First-principles data

antimony in place of an ruthenium atom in amorphous Ru50Zr50, averaged over sites by DFT-r2SCAN (remark: not checked against measurements; a learned potential made the glass; sites were chosen for an easy hop of the host's atom) → barrier to hop into a neighbouring Ru vacancy 0.96 eV
titanium in place of an ruthenium atom in amorphous Ru46W28N26, averaged over sites by DFT-r2SCAN (remark: not checked against measurements; a learned potential made the glass; other atoms move most in some hops; some hops don't start from their lowest state; only 2 sites gave a value; sites were chosen for an easy hop of the host's atom) → barrier to hop into a neighbouring Ru vacancy 0.11 eV
magnesium in place of an ruthenium atom in amorphous Ru50Ti50, averaged over sites by RPBE on r2SCAN geometries (remark: not checked against measurements; a learned potential made the glass; only 2 sites gave a value; sites were chosen for an easy hop of the host's atom) → barrier to hop into a neighbouring Ru vacancy 0.29 eV
gallium in place of an ruthenium atom in amorphous Ru46W28N26, averaged over sites by PBEsol on r2SCAN geometries (remark: not checked against measurements; a learned potential made the glass; only 1 site gave a value; sites were chosen for an easy hop of the host's atom) → barrier to hop into a neighbouring Ru vacancy 0.20 eV, activation energy of the vacancy hop relative to Ru's own (barrier difference less binding) -0.67 eV